Calculated properties

| Compound | Symmetry | Case | Functional | Density of states within about 0.4 eV of the Fermi energy [states/eV per atom] |
|---|---|---|---|---|
| MoRuTaV | P4mm | tungsten-for-molybdenum substitution, 1 in 8 | HSE06 | 0.299 |